DFT results

LDA predicts that WNi2Al (Fm-3m) (on the lattice of TiNi2Al) has a total magnetic moment per atom of 0.00 μ_B/atom.

LDA gives NiPSe₃ (R3, no. 146) (+0.75% biaxial strain in the (0001) plane) a total magnetic moment per atom of 0.00 μ_B/atom.